Calculated properties

| crystal | space group | method | result |
|---|---|---|---|
| LaMg₁₁ | I4₁/amd, no. 141 | DFT (r2SCAN) | imaginary part of the interband dielectric function at 0.5 eV 100; imaginary part of the interband dielectric function at 0.75 eV 80; imaginary part of the interband dielectric function at 1 eV 85; imaginary part of the interband dielectric function at 1.25 eV 63; imaginary part of the interband dielectric function at 1.5 eV 37; imaginary part of the interband dielectric function at 2 eV 18 |
| K₂NaSbSe₄ | I4̄2m, no. 121 | r2SCAN+rVV10 | formation energy -0.99 eV per atom |
| AcNiO₆Rh | P312, no. 149 | r2SCAN+U shifted to the HSE06 gap | long-wavelength refractive index 2.77; electronic part of the relative permittivity (εel) 7.65; n(589 nm) 3.71; double refraction at long wavelengths 0.163; birefringence at 589 nm 0.729; lowest photon energy with direct absorption coefficient α_dir ≥ 1 μm⁻¹ 1.72 eV |
| C₂FLa₂ | C2/c, no. 15 | DFT (r2SCAN) | elastic tensor component C44 35.0 GPa; elastic tensor component C55 31.0 GPa; elastic tensor component C66 19.4 GPa; elastic tensor component C15 4.0 GPa; elastic tensor component C25 6.4 GPa; elastic tensor component C35 14.8 GPa |
| As₂CrO₈Ra | C2/m, no. 12 | hybrid DFT (HSE06) | calculated bandgap 2.41 eV |
| Mn₅Ni₈Sn₃ | R3̄m, no. 166 | DFT (r2SCAN) | calculated bandgap 0.00 eV |
| AsCa₂Pd₄Sn₃ | P4̄m2, no. 115 | DFT (r2SCAN) | shear modulus 9.9 GPa; Young modulus 28.6 GPa; lateral contraction ratio ν 0.44; density ρ 7.15 g cm⁻³; bulk modulus B 84.0 GPa; elastic anisotropy index Aᵁ 0.35 |
| CaTa2Ir2 | I4/mmm | DFT (r2SCAN) | reflectivity at 450 nm 39 %; reflectivity at 550 nm 41 %; reflectivity at 633 nm 42 %; reflectivity at 650 nm 42 % |
| HoUSe4 | C2/m | r2SCAN+rVV10 | formation energy -1.63 eV per atom |
| Sr2HfO4 | Pbam | DFT (r2SCAN) | volume 14.8 Å3/atom |
| Y2Cu3ZnGe4 | P-4m2 | DFT (r2SCAN) | 4s orbital population per Ge atom (occupied states) 1.5; barycentre of the filled part of the Ge 4s band referenced to the Fermi energy -9.12 eV; 4p orbital population per Ge atom (occupied states) 3.3; barycentre of the filled part of the Ge 4p band referenced to the Fermi energy -3.56 eV |
| CaZn₆Zr₂ | P6/mmm, no. 191 | DFT (r2SCAN) | average volume of calcium atoms by Bader partitioning 13.1 Å³; average volume of zirconium atoms by Bader partitioning 16.4 Å³; average volume of zinc atoms by Bader partitioning 19.2 Å³ |
| Ag₄Al₆Ca | P6̄m2, no. 187 | DFT (r2SCAN) | Ca 3d partial density of states at the Fermi level per eV per Ca atom 0.34; Ag 4d partial density of states at the Fermi level per eV per Ag atom 0.046; Al 3p partial density of states at the Fermi level per eV per Al atom 0.32 |
| Br₆Fr₂Tc | Fm3̄m, no. 225 | r2SCAN+rVV10 | main component Vzz of the EFG tensor at Br 32.4 ×10²¹ V/m²; η of the EFG at Br 0.00; unsigned quadrupole coupling constant (QCC) of Br 242 MHz; position of the highest-frequency peak in the bromine NQR spectrum 121 MHz |
| ordered CaMg₀.₅Zn₀.₅ | P4/mmm, no. 123 | DFT (r2SCAN) | nearest-neighbour Ca–Zn distance 3.16 Å; nearest-neighbour Ca–Mg distance 3.46 Å |
| Ba₂Cu₃HoO₆ | P4/mmm, no. 123 | DFT (r2SCAN) | total magnetic moment μ_tot excluding 4f electrons 0.00 μB per formula unit |